[r²SCAN+U] BaNd2FeO5 (I4/mcm): mass loss as O2 in the first decomposition step = 2.8 %